DFT (r2SCAN) run on Zn6SSeTe4 [P3m1] finished: ρ = 5.382 g cm⁻³, average nearest-neighbor distance ⟨d_NN⟩ = 2.530 Å, cell parameter a = 4.187 Å, cell length c = 20.60 Å, mean distance between the zinc site and the 4 closest atoms = 2.570 Å